Q: What does DFT (r2SCAN) give for the InAg2 (001) surface in I41/amd, no. 141 (12.6 Å thick film)?
A: The mean nearest-neighbor separation is 2.917 Å, the slab thickness d between the centres of the outermost atoms is 10.77 Å and the closest atom–atom distance is 2.878 Å.

Q: What does PBEsol+U give for the Cr_Mn defect in MnBaF4 in Cmc21, no. 36 (1/4 substitution) (remark: not the ground state)?
A: The total spin moment ms of the cell is 19 μ_B and the maximum site-projected spin moment is 4.687 μ_B.

Q: What does hybrid DFT (HSE06) give for the InIr2Ca2 (100) surface in P4/mbm, no. 127 (10.3 Å thick film)?
A: The electronic DOS in a window of about ±0.2 eV centered on the Fermi energy is 0.352 states/eV per atom.

Task: estimate the DFT (r2SCAN) result for a neutral Sr vacancy in K2SrCr2O8 in R-3m (52-atom cell, from the pure elements) (remark: doubtful: the cell's symmetry or starting geometry may have kept it from a lower structure).
Answer: defect formation enthalpy ΔHf 11.9 eV

Task: estimate the EAM (force field) result for PtTa2 in I4/mcm, no. 140.
Answer: isotropic shear modulus μ (Hill approximation) 59.70 GPa, Hill Young's modulus EH 162.5 GPa, second-order elastic constant C11 270.5 GPa, second-order elastic constant C12 195.5 GPa, second-order elastic constant C13 146.9 GPa and second-order elastic constant C33 249.1 GPa

Task: estimate the vdW-DF-cx result for the Cu5Co2 (110) surface in I4/mmm, no. 139 (8.8 Å thick film) (remark: doubtful: it includes the strain energy of another functional's geometry).
Answer: surface energy σ 2.5 J m⁻²

Task: estimate the BEEF-vdW result for the Mo_Ga defect in wurtzite GaAs in P63mc, no. 186 (1/18 substitution).
Answer: total spin moment ms of the cell 1.026 μ_B and maximum site-projected spin moment 0.792 μ_B

Task: estimate the SCAN+rVV10 result for a (001) film of Sn2CuLi2 (t ≈ 10 Å, outermost Li atoms replaced with In).
Answer: E_vac − EF 4.4 eV

Task: estimate the DFT-PBEsol result for Ni3Sb2As2 in P21/c, no. 14.
Answer: compression modulus 119 GPa

Task: estimate the PBEsol+DMFT result for CuMg2As2O8 in P-1, no. 2.
Answer: maximum dynamically screened moment of a d shell in the paramagnetic state 0.861 μ_B and max. d-shell μ_inst 0.940 μ_B

Q: What does MACE-MPA-0 (machine-learned potential) give for the InBSb2 (11-20) surface in P3m1, no. 156 (6.1 Å thick film)?
A: The surface energy σ is 0.1 J m⁻².

Q: What does r2SCAN+rVV10 give for the Ga3Co2Ti3 (10-10) surface in P-62m, no. 189 (17.1 Å thick film)?
A: The surface energy σ is 2.7 J m⁻².

Q: What does PBEsol+DMFT give for the Cu4Ni4Pt (100) surface in I4/mmm, no. 139 (7.6 Å thick film)?
A: The maximum dynamically screened moment of a d shell in the paramagnetic state is 0.671 μ_B, the max. d-shell μ_inst is 1.027 μ_B and the effective mass enhancement is 2.762.

Q: What does DFT (LDA) give for the (11-20) surface of CrIr in P-6m2 (4.0 Å film) (remark: doubtful: the result may owe much to the strain of another method's geometry)?
A: The electronic DOS in a window of about ±0.2 eV centered on the Fermi energy is 1.593 states/eV per atom, the degree of spin polarisation around EF is 12.91 % and the maximum site-projected spin moment is 3.403 μ_B.

Q: What does WC give for the Pb2Lu (101) surface in I4/mmm, no. 139 (10.9 Å thick film) (remark: doubtful)?
A: The electronic DOS in a window of about ±0.2 eV centered on the Fermi energy is 0.840 states/eV per atom.

Task: estimate the BEEF-vdW result for a (010) film of Pb2FeLiO6 (thickness ≈ 8 Å, indices referred to the ordered cell, Zr substituted for the outermost Pb).
Answer: E_vac − EF 5.3 eV